Hg2Ir2O7 in Fd-3m, spins: c; HSE06 with spin-orbit coupling, spins along c; bandgap calculated using HSE06 with SOC 0.45 eV; signed inversion gap at the HSE06 level (positive if normal, negative if inverted) 0.74 eV